{"compound": "the reaction Sc(cyclo[C(CH2)CHCHCHCH])* → Sc* + cyclo[C(CH2)CHCHCHCH]* on Al/Sc-terminated Al3Sc(111)", "method": "rev-vdW-DF2", "remark": "a much lower path may exist; DFT didn't follow the whole path", "r(Sc···C) of the scissile bond in the transition structure [Å]": 4.13, "imaginary frequency of the transition state (magnitude, rigid slab) [1/cm]": 51, "net Bader charge of the adsorbate at the transition state [e]": -0.52, "zero-point vibrational energy correction to the forward reaction barrier [eV]": -0.02}